Crystal, Symmetry, Case, Method, V/N [Å3/atom]
Fe4Co, Fmmm, +3% strain applied along the [100] axis, PBEsol, 11.0